Calculated properties

Within r²SCAN+rVV10, a surface O atom (bonded to 2 Hf, and to Mo of the adsorbate; 0.2 Å below the adsorbate-free surface's top heavy atom) beside the adsorbed product of the step O-H* + MoO2Cl2 → O-MoO2Cl* + HCl on monoclinic HfO2(001) hydroxylated to 7.6 bridged OH groups/nm² (surface coverage 0.95 nm⁻²) (remark: the product may have lower forms) is found to have a shortest bond length O-Hf of 2.07 Å, a longest bond length O-Hf of 2.17 Å and a bond length O-Mo (to the adsorbate) of 1.98 Å. Within RPBE, Zn at the Σ13 (431)[-111] symmetric tilt grain boundary in bcc Mo (one solute atom per 1.01 nm²) (remark: the same calculation in r2SCAN missed its lab check) is found to have a segregation energy from a substitutional site in bulk Mo (negative if bound) (most stable site) of -0.33 eV. Within HSE06 on r²SCAN geometries, an O atom (bonded to 1 In, 1 Ga and 2 Zn; 3.90 Å from the defect) at interstitial H (charge -1; as H on metal; nearest metals Zn at 1.8 Å, In at 1.8 Å, Ga at 2.5 Å, Ga at 3.1 Å and In at 3.2 Å) in amorphous In-Ga-Zn oxide (In:Ga:Zn = 2:2:1) (remark: such values missed their lab check; a learned potential made the glass; usually not the lowest form at this charge) is found to have a quadrupole coupling C_Q of ¹⁷O of -2.41 MHz. The reaction Cl* + H* → HCl(g) (recombinative desorption) at neighbouring atoms of two dimers in one row (Ge-Cl and Ge-H) on otherwise hydrogen-covered silicon (001)-(2×1) surface with a germanium top layer (in-plane supercell area 2.36 nm²) was studied in r²SCAN+rVV10 (remark: not checked against measurements), where its reaction energy (to the separated products) equals 2.41 eV. Within r²SCAN+rVV10, the 8-formula-unit anatase TiO2 cell containing 1 Lu_Ti and 1 F_O (lowest arrangement found, stress-free, space group Cmm2) (remark: not checked against measurements; 4f levels left out) is found to have a share of O in the valence band edge of 0.94 and a share of Ti in the conduction band edge of 0.98. wurtzite Al0.83Sc0.17N with 12.5% La on the cation sublattice (no applied stress, one SQS realization with cell contents Al34Sc8La6N48, uniformly poled (one domain)) was studied in HSE06 (remark: the same calculation in r2SCAN+rVV10 missed its lab check), where its piezoelectric constant d33 equals 14.5 pm/V, its piezoelectric constant d31 equals -5.9 pm/V, its piezoelectric constant d15 equals -5.6 pm/V and its piezoelectric constant d33,f of a clamped film (along c) equals 8.84 pm/V. Within DD-PBE0 on HSE06 geometries, a complex of aluminum-site silicon and a missing aluminum atom in α-Al2O3 (R-3c) (charge +1, spin 3/2, about C3 symmetry, nucleus: Al with 6 O at 1.82 to 2.00 Å, 1.93 Å from the atom with the most spin, mean of 3 alike) (remark: the ground state is unsure) is found to have a quadrupole coupling eQVzz/h of ²⁷Al of 3.56 MHz and a net spin on the atom (in its Voronoi cell) of -0.007 electrons. Ru migration by the interstitial mechanism in wurtzite GaN (P63mc) (path: the lowest for long-range travel within one plane, charge +2) was studied in PBEsol (remark: a change of spin could lower the barrier; not checked against measurements), where its lowest principal value of the saddle's elastic dipole less the ground state's orientation average (positive if it expands the crystal) equals 0.8 eV, its middle principal value of the saddle's elastic dipole less the ground state's orientation average (positive if it expands the crystal) equals 6.6 eV and its highest principal value of the saddle's elastic dipole less the ground state's orientation average (positive if it expands the crystal) equals 19.0 eV. aqueous [Ge(C2H3O2)(OH)3(H2O)] (trigonal bipyramidal, singlet, ligand bound by 1 carboxyl O; ligand, in any protonation state: acetate) was studied in B3LYP-D4/C-PCM with no outer waters, where its bond length from Ge to the ligand's carboxyl O equals 1.924 Å, its shortest bond length from Ge to hydroxide equals 1.776 Å, its longest bond length from Ge to hydroxide equals 1.786 Å and its bond length from Ge to water equals 2.101 Å. the gas-phase ion-pair formation e⁻ + ZnEt(OtBu) → ZnEt⁻ + OtBu⁺ (rearranged) + e⁻ was studied in PBE0-D3(BJ)//ωB97X-D3(BJ) (remark: not checked against measurements), where its thermochemical threshold energy at 0 K equals 8.80 eV. TiS3 (monolayer, freestanding) with O in place of one inner S atom was studied in rev-vdW-DF2 (remark: a lower bound, as the guest's own compounds aren't counted; not checked against measurements), where its formation energy when neutral (Ti-rich, with O from O2 gas) equals -2.89 eV and its formation energy when neutral (S-rich, with O from O2 gas) equals -1.50 eV. Sn(NMe2)4 adsorbed on W(110), with half a layer of O in threefold hollows (2×1) (coverage 0.88 per nm², reacted: split into SnC6H18N3 (on W) and C2H6N (on W), 1 Sn-N bond opened) was studied in rev-vdW-DF2 (remark: not checked against measurements; other products may be lower), where its reactive adsorption energy from the gas (negative if exothermic) equals -2.46 eV.